aluminum tantalate (AlTaO4) (#15) by PBEsol -> ΔE relative to P-4m2 -151.9 meV per atom
NbHfO4 (#88) by MACE-MPA-0 (machine-learned potential) -> ΔE relative to P-4m2 4.33 meV per atom
SnHfO4 (#65) by MACE-MPA-0+D3(BJ) (machine-learned potential) -> ΔE relative to P-4m2 -72.26 meV per atom
ZnCdTe2 (#156) by PBE -> ΔE relative to P-4m2 12.47 meV per atom
ZnMgO2 (#166) by PBEsol (remark: doubtful: it includes the strain energy of another functional's geometry) -> ΔE relative to P-4m2 -13.86 meV per atom
scandium tantalate (ScTaO4) (#15) by SCAN (remark: doubtful: it includes the strain energy of another functional's geometry) -> ΔE relative to P-4m2 -106.3 meV per atom
Cd2SeTe (R3m) by RPBE+D3 (remark: doubtful: it includes the strain energy of another functional's geometry) -> ΔE relative to P-4m2 3.79 meV per atom